First-principles data

rev-vdW-DF2 predicts that HfVS4 (C2/m, No. 12) (in the HfSnS4 lattice) has a net spin moment of 0.17 μB per atom.